Task: estimate the DFT-PBEsol result for randomly distributed substitutional Re on Al sites in ruthenium aluminide (space group Pm3̄m, no. 221) (11.8 defects per 100 lattice sites, i.e. 24% of the Al sublattice).
Answer: root mean square deviation (RMSD) of atomic positions from the lattice sites 0.07 angstrom and max. principal strain vs. ideal crystal of equal volume, any cell, ±2 % points 0.3 %

Q: What does DFT-PBEsol give for antisite disorder in Sc2Al (space group P63/mmc) (long-range order parameter 0.76, where 1 is ordered and 0 random)?
A: The root mean square deviation (RMSD) of atomic positions from the lattice sites is 0.29 angstrom and the max. principal strain vs. ideal crystal of equal volume, any cell, ±2 % points is 1.1 %.

Q: What does DFT-PBEsol give for randomly distributed substitutional Ta on Rh sites in rhodium (space group Fm3̄m, no. 225) (c = 5.8/100 per lattice site)?
A: The root mean square deviation (RMSD) of atomic positions from the lattice sites is 0.04 angstrom and the max. principal strain vs. ideal crystal of equal volume, any cell, ±2 % points is 0.1 %.

Q: What does DFT-PBEsol give for randomly placed Cl atoms on W sites in W (space group Im-3m) (3.0 per 100 lattice sites)?
A: The root mean square deviation (RMSD) of atomic positions from the lattice sites is 0.09 angstrom and the max. principal strain vs. ideal crystal of equal volume, any cell, ±2 % points is 0.1 %.

Task: estimate the DFT-PBEsol result for randomly located aluminum vacancy defects (V_Al) in Al₃Y (space group P6₃/mmc, no. 194) (6.2 defects per 100 lattice sites, i.e. 8% of the Al sublattice).
Answer: root mean square deviation (RMSD) of atomic positions from the lattice sites 0.08 angstrom and max. principal strain vs. ideal crystal of equal volume, any cell, ±2 % points 1.0 %

Task: estimate the DFT-PBEsol result for randomly distributed substitutional Pd on Al sites in aluminum (space group Fm3̄m, no. 225) (c = 2.9/100 per lattice site).
Answer: root mean square deviation (RMSD) of atomic positions from the lattice sites 0.04 angstrom and max. principal strain vs. ideal crystal of equal volume, any cell, ±2 % points 0.5 %

Q: What does DFT-PBEsol give for randomly distributed substitutional Mo on Ir sites in iridium (space group Fm3̄m, no. 225) (c = 2.9/100 per lattice site)?
A: The root mean square deviation (RMSD) of atomic positions from the lattice sites is 0.02 angstrom and the max. principal strain vs. ideal crystal of equal volume, any cell, ±2 % points is 0.1 %.